Task: estimate the MS-PBEl result for Ga4NP2Sb (P3m1).
Answer: DOS within ~0.4 eV of E_F 0.108 states/eV per atom

Task: estimate the PBEsol result for Nb-site W in Nb2C (diniobium carbide) (P-3m1) (sublattice concentration 1/18).
Answer: DOS within ~0.4 eV of E_F 0.475 states/eV per atom

Task: estimate the optB88-vdW result for Sb substituting for Al in B2 RuAl (Pm-3m) (6.25% Sb).
Answer: DOS within ~0.4 eV of E_F 0.740 states/eV per atom

Task: estimate the optB88-vdW result for a neutral missing S atom (site 5 of 7) in ordered TaWS3.5Te0.5 (P3m1) (36-atom supercell).
Answer: DOS within ~0.4 eV of E_F 0.325 states/eV per atom

Task: estimate the HISS result for Co-site Al in Zr5CoPb3 (P63/mcm) (sublattice concentration 1/4).
Answer: DOS within ~0.4 eV of E_F 0.613 states/eV per atom

Q: What does HSE06 give for a neutral missing Si atom (site 3 of 4) in CaY3Si8 (P-4m2) (24-atom supercell)?
A: The DOS within ~0.4 eV of E_F is 0.269 states/eV per atom.

Task: estimate the HSE06 result for neutral interstitial H in Y6As5Bi (C2/m) (36-atom supercell).
Answer: DOS within ~0.4 eV of E_F 0.112 states/eV per atom

Q: What does r2SCAN give for V6IrGa (Pm-3)?
A: The DOS within ~0.4 eV of E_F is 0.891 states/eV per atom.

Task: estimate the BEEF-vdW result for AgCuAu2Sn2 (Cmme).
Answer: DOS within ~0.4 eV of E_F 0.325 states/eV per atom

Q: What does HSE03 give for Ta3W2Mo4 (P-3m1)?
A: The DOS within ~0.4 eV of E_F is 0.438 states/eV per atom.

Task: estimate the HSE06 result for Mg substituting for Pb in Th5Pb3 (P63/mcm) (1 in 12).
Answer: DOS within ~0.4 eV of E_F 0.615 states/eV per atom

Task: estimate the r2SCAN result for a neutral missing Al atom in Y3Cu2Al (P4/mmm) (24-atom supercell).
Answer: DOS within ~0.4 eV of E_F 0.709 states/eV per atom

Q: What does HSE06 give for Zr substituting for Ti in Ti2O3 (Immm) (25% Zr) (remark: doubtful: it relaxed to a cell whose proportions differ from the given one's by over 8%)?
A: The DOS within ~0.4 eV of E_F is 0.088 states/eV per atom.

Task: estimate the PBEsol result for a neutral missing Ni atom (8-fold site) in LaNi4Au (P-6m2) (36-atom supercell).
Answer: DOS within ~0.4 eV of E_F 1.048 states/eV per atom, degree of spin polarisation around E_F -20.66 % and maximum local spin moment 0.273 μB

Q: What does r²SCAN+rVV10 give for La2PtNi3As4 (C222)?
A: The DOS within ~0.4 eV of E_F is 0.471 states/eV per atom.

Task: estimate the r2SCAN result for Y3AlO (R-3m).
Answer: DOS within ~0.4 eV of E_F 0.582 states/eV per atom

Q: What does PBEsol give for Ba3MgAg2 (P4/mmm)?
A: The DOS within ~0.4 eV of E_F is 0.881 states/eV per atom.

Task: estimate the optB88-vdW result for La2RhPt3Si4 (P-4m2) (remark: doubtful: the average over energy may be far from the value at the Fermi level itself, and can even change the other way).
Answer: DOS within ~0.4 eV of E_F 0.524 states/eV per atom

Task: estimate the r2SCAN result for Al-site Zn in CrCuAl (P4/nmm) (sublattice concentration 1/8).
Answer: DOS within ~0.4 eV of E_F 0.407 states/eV per atom

Task: estimate the WC result for Cu-site Zn (next to 8 Cu) in Pd3Cu4 (R-3) (sublattice concentration 1/16) (remark: doubtful).
Answer: DOS within ~0.4 eV of E_F 0.448 states/eV per atom

Q: What does vdW-DF2 give for ScTi2Al4 (I4/mmm)?
A: The DOS within ~0.4 eV of E_F is 0.937 states/eV per atom.

Q: What does r²SCAN+SOC give for a neutral missing Ir atom in TiIr2Cu (P4/mmm) (32-atom supercell)?
A: The DOS within ~0.4 eV of E_F is 0.656 states/eV per atom.

Q: What does SOGGA give for A15 V3Sn?
A: The DOS within ~0.4 eV of E_F is 1.386 states/eV per atom.

Task: estimate the HSE06 result for Zr substituting for Sc in ScRhAu2 (I4/mmm) (1 in 9).
Answer: DOS within ~0.4 eV of E_F 0.259 states/eV per atom